Computed values

[PBEsol + dilute-defect thermodynamics] Al3Y (P6_3/mmc, #194), Al excess of 0.2 at.% (remark: the same calculation in r2SCAN missed its lab check on diffusion in compounds; a lower path may exist): effective activation energy at 300 °C of diffusion by the Y vacancy, formation plus migration (in the basal plane) = 4.12 eV, effective activation energy at 300 °C of diffusion by the divacancy, formation plus migration (in the basal plane) = 4.92 eV, effective activation energy at 300 °C of diffusion by the Y interstitial, formation plus migration (in the basal plane) = 7.53 eV